Q: What does PBE give for HoPt2 (Fd-3m)?
A: The formation energy per atom is -1.10 eV per atom.

Q: What does r2SCAN+rVV10 give for K2BiBS4 (P21/m)?
A: The formation energy per atom is -0.95 eV per atom.

Task: estimate the r2SCAN result for H5As3O10 (P1).
Answer: formation energy per atom -1.13 eV per atom
In the lab, (As2O5)3(H2O)5 (phase not stated) shows a formation enthalpy of -1007.5 kcal/mol (298 K).

Task: estimate the r2SCAN result for Cu3Zn2Ga3S8 (P222).
Answer: formation energy per atom -0.77 eV per atom